First-principles data

| Formula | Case | Method | Remark | Result |
|---|---|---|---|---|
| a free-standing (001) film of 7 cation layers cut from tetragonal (P42/nmc) HfO2 | indexed on a 3.6 × 3.6 × 5.2 Å cell, bare | one-shot HSE06 on r²SCAN+rVV10 orbitals and geometries | this method missed its lab check; the k-mesh can miss a band edge | bulk-referenced ionization potential (average of the two surfaces) 9.05 eV |
| a-Si$_{3}$N$_{4}$ with 4.3 NH$_{2}$/nm² and 4.3 NH/nm² | reaction [C2H3O2]* + Hf(OtBu)4 → OtBu* + [C2H3O2]Hf(OtBu)3 (Hf(OtBu)4 = tetrakis(tert-butoxo)hafnium) at a full inhibitor layer of acetic acid (bound by AcOH + NH2* → C2H3O2* + NH3; 4.3 per nm²), supercell area 1.16 nm², p$_{gas}$ = 10 Pa | transition-state theory on HSE06-D3(BJ)//r²SCAN+rVV10 | not checked against measurements; a higher saddle may lie on the way; crowded by its periodic images; from a constrained structure, not a true saddle; its edge-sharing tetrahedra may be unusually reactive; one patch of a glass that a learned potential made; the slab has a lower form; with estimated vibrations | log10 of the first-order rate constant for reaction of the adsorbed species, in s⁻¹, at 250 °C -18.6 |
| reaction IrCp(CO)2(g) + 2 Al(C2H5)3(g) → IrAl(s) + AlCp(g) + 3 C2H4(g) + 3 C2H6(g) + 2 CO(g) | - | rev-vdW-DF2 | this method missed its lab check, putting depositions too far uphill | reaction energy (electronic) 0.43 eV; free energy change of the reaction at 200 °C, 1 bar of each gas -3.48 eV; free energy change of the reaction at 300 °C, 1 bar of each gas -4.24 eV; free energy change of the reaction at 400 °C, 1 bar of each gas -4.97 eV |
| the reaction HfCl2* + H* → HfCl* + HCl* on Si-terminated HfSi(210) (axes b < c < a) | - | RPBE//rev-vdW-DF2 | freeing the products takes more than this barrier; the saddle is mainly another motion than the bond's breaking; a reactant or product has no intact minimum | activation energy relative to the separately adsorbed reactants 2.59 eV |